Formula, Space group, System, Method, Remark, Result, experiment
orthorhombic SiS2, Ibam, +2.4% biaxial strain in the (001) plane, HSE06@PBE, -, theoretical min. direct gap 4.187 eV, -
monoclinic ordered Si0.5Ge0.5, Pm, under uniaxial strain of -0.8% in the [010] direction, SevenNet-0 (machine-learned potential), -, strain energy 0.381 meV atom⁻¹; longitudinal stress in uniaxial tension (+) or compression (−) -0.681 GPa, -
WC-type TaN, -, under uniaxial strain of +1.2% in the [0001] direction, PBE, -, theoretical band gap 0.00 eV, "unstrained TaN (ε, hexagonal B35): band gap 0 eV (a metal, no gap)"
tetragonal NbVC, P4/nmm, -, MACE-MPA-0 (machine-learned potential), -, atomic volume 12.3 Å³/atom, -
fluorite-type AuGa2, -, -, LDA, -, "near-Fermi-level density of states (DOS, window half-width ≈ 0.2 eV) 0.298 states/eV per atom; VRH shear modulus G 19.67 GPa; VRH Young's modulus 55.25 GPa; C11 111.9 GPa; C12 88.76 GPa; C44 28.05 GPa", -
rocksalt SnSb, Fm-3m, -, MS2, doubtful, "near-Fermi-level density of states (DOS, window half-width ≈ 0.2 eV) 0.430 states/eV per atom", -
tetragonal In7As6Sb, I-4m2, -, LDA, -, formation energy per atom -0.18 eV atom⁻¹, -
trigonal WSi3C4, P3m1, +1.5% biaxial strain parallel to (0001), r²SCAN, -, atomic volume 11.2 Å³/atom, -